Formula; System; Method; Remark; Lower end of the estimated range of log10 of the oxidised Cu versus SiO₂ uptake-rate ratio at 250 °C; Lower end of the estimated range of log10 of the oxidised Cu versus SiO₂ uptake-rate ratio at 350 °C; Upper end of the estimated range of log10 of the oxidized Cu to SiO₂ uptake rate ratio at 250 °C; Upper end of the estimated range of log10 of the oxidized Cu to SiO₂ uptake rate ratio at 350 °C
(100)-oriented Cu₂O carrying 5.6 OH/nm² in bridge sites (simulating copper's native oxide) relative to an amorphous SiO₂ substrate carrying 4.1 OH/nm²; "initial uptake of tricarbonyl(trimethylenemethane)ruthenium after the inhibitor aniline (100 Pa; a layer with a one-molecule gap in each cell wherever it stays), precursor partial pressure 10 Pa"; transition-state theory on optB88-vdW//r2SCAN+rVV10 (no better than guessing on published processes); "r2SCAN+rVV10 missed its lab check on sticking probabilities; first steps on ideal surfaces, not a film's selectivity; one patch of a glass that a learned potential made; the limits are for a further step that takes 1 s or no time; the reference surface relaxed to a lower form; the slab has a lower form; this approach missed its lab check on selectivity; uptake on oxidised Cu is rough"; -11.9; -9.9; -9.7; -6.0